When RbKMg₂BiSb (Imm2) is calculated with PBEsol+D3(BJ) (remark: doubtful: it includes the strain energy of another functional's geometry), the mixing enthalpy with respect to P4mm RbKMg₂Bi₂ and P4mm RbKMg₂Sb₂ is 1.262 meV/atom.